First-principles data

monoclinic Sc6Te3SeS2 in C2/m, #12; r2SCAN; ρ × λ (worst axis) 129 ×10⁻¹⁶ Ω m²
LaCu2GaSi in P4/nmm; r2SCAN; spectral position of the reflectivity minimum 420 nm; reflectance at the dip 44 %
orthorhombic Fe2Y7Se2 in Imm2, #44; r2SCAN; density of states at the Fermi energy 0.42 per eV per atom
InZr2N MAX phase; r2SCAN; Im ε_inter at ħω = 3 eV 12; Im ε_inter at ħω = 5 eV 8.3